First-principles data

formula	symmetry	case	functional	remark	defect formation energy [eV]
Mo4Ge3Si5	P4mm	neutral Si vacancy (site 2 of 5), 48-atom cell, from the pure elements	r²SCAN	-	2.17
ordered Li$_{2}$S$_{0.5}$Se$_{0.5}$	P4/mmm, no. 123	neutral Se antisite on the S site, 48-atom supercell, referenced to the pure elements	r²SCAN	-	0.25
HfZrTi$_{4}$N$_{6}$	P3m1, no. 156	neutral Hf antisite on the Ti site (site 1 of 4), 48-atom supercell, referenced to the pure elements	LDA	doubtful: it includes the strain energy of another functional's geometry	-0.26
Nb$_{2}$VMo	Fm$\bar{3}$m, no. 225	neutral Nb antisite on the Mo site, 32-atom supercell, referenced to the pure elements	LDA	doubtful: it includes the strain energy of another functional's geometry	0.26
Sc$_{2}$S$_{3}$ (scandium(III) sulfide)	C2/c, no. 15	neutral O interstitial, Sc-rich limit, 30-atom supercell	GGA-PBEsol	-	-1.07
ScPt$_{2}$Zn	I$\bar{4}$m2, no. 119	neutral Pt antisite on the Sc site, 36-atom supercell, referenced to the pure elements	SOGGA	doubtful: it includes the strain energy of another functional's geometry	3.13
InGa$_{4}$AlSb$_{6}$	Pm, no. 6	neutral Sb antisite on the Ga site (site 2 of 4), 24-atom supercell, referenced to the pure elements	r²SCAN	doubtful	1.87
Ba$_{4}$BiSe$_{2}$	I4$_{1}$/amd, no. 141	neutral vacancy on the Bi sublattice, 28-atom supercell, referenced to the pure elements	BEEF-vdW	doubtful: it includes the strain energy of another functional's geometry	3.28
K3NaZn2Sn2	Pm	neutral K vacancy (site 2 of 3), 32-atom cell, from the pure elements	MACE-MPA-0+D3(BJ) (machine-learned potential)	-	1.06
Ti$_{2}$IrNiCu$_{2}$Al$_{2}$	P$\bar{4}$m2, no. 115	neutral Al antisite on the Ir site, 32-atom supercell, referenced to the pure elements	HSE	doubtful: it includes the strain energy of another functional's geometry	1.93
SnGe$_{8}$Si$_{3}$	Pmm2, no. 25	neutral vacancy on the Ge sublattice (site 6 of 8), 24-atom supercell, referenced to the pure elements	SOGGA11	-	1.07
Ti2VSi2Ge	Cmmm	neutral V-on-Ge antisite, 36-atom cell, from the pure elements	r2SCAN+D3(BJ)-ATM+SOC	doubtful: it includes the strain energy of another functional's geometry	0.59